Calculated properties

Ba2Zn4In3Sn (C222), Ga substituting for Zn (site 2 of 3), 1 in 12
functional: optB88-vdW
density of states N(E) averaged over approximately E<sub>F</sub> ± 0.4 eV: 0.394 states/eV per atom

V<sub>6</sub>FeIr (Pm-3)
functional: PBEsol
density of states N(E) averaged over approximately E<sub>F</sub> ± 0.4 eV: 0.796 states/eV per atom